1. Ge(100)-(2×1):H with one H per dimer atom versus amorphous SiO₂ with 4.1 OH nm⁻², initial uptake of SnCl4 with no inhibitor, 10 Pa precursor partial pressure: transition-state theory on optB88-vdW//r2SCAN+rVV10 (no better than guessing on published processes) (remark: r2SCAN+rVV10 missed its lab check on sticking probabilities; first steps on ideal surfaces, not a film's selectivity; one patch of a glass that a learned potential made; the slab has a lower form; this approach missed its lab check on selectivity; uptake on H-terminated Ge is rough; uptake on SiO2 may be too low) log₁₀[r_uptake(H-terminated Ge)/r_uptake(SiO₂)] at 550 °C -1.7